{"formula": "Ra2ZnTeO6", "sg": "Fm-3m", "case": "Cu atom occupying a Zn lattice site, on 1 of 4 sublattice sites", "xc": "HSE06", "remark": "doubtful: it includes the strain energy of another functional's geometry", "substitution energy [eV]": 2.16}
{"formula": "M-type LuTaO4", "case": "Fe atom occupying a Ta lattice site, on 1 of 4 sublattice sites", "xc": "r2SCAN", "substitution energy [eV]": 7.92}